DFT results

Q: What does PBEsol ΔSCF on r²SCAN geometries give for a Hf atom (bonded to 6 O at 1.99 to 2.11 Å; 2.9 Å into the monoclinic HfO2(010) from the electrode's outer plane) in a stack of W(110)/monoclinic HfO2(010)/W(110) with an excess of 5.6 O atoms nm⁻² (remark: atoms' shifts narrowly missed their lab check; one small model of the interface; a final state screened by an electron from the metal, up to 1 eV under the poorly screened one; the oxide's binding energies are probably too high)?
A: The Hf 4f BE shift vs. HfF4(g) (solid from EF, gas from E_vac) is -8.46 eV.

Q: What does PBEsol ΔSCF on r²SCAN geometries give for a Hf atom (bonded to 7 O at 2.01 to 2.23 Å; 3.4 Å from the defect's centre; 3.7 Å into the monoclinic HfO2(010) from the electrode's outer plane) at La on Hf's site (3.0 Å into the monoclinic HfO2(010) from the electrode's outer plane) in a stack of metal-insulator-metal stack of monoclinic (010) HfO2 with (001) TiN electrodes and an additional oxygen dose of 7.5 × 10¹⁴ atoms/cm² (remark: atoms' shifts narrowly missed their lab check; one small model of the interface; includes a wider rearrangement of the stack; the oxide's binding energies are probably too high)?
A: The Hf 4f BE shift vs. HfF4(g) (solid from EF, gas from E_vac) is -9.57 eV.